Calculated properties

Q: What does rSCAN give for calcite-type iron borate (without spin polarization)?
A: The calculated band gap is 0.00 eV.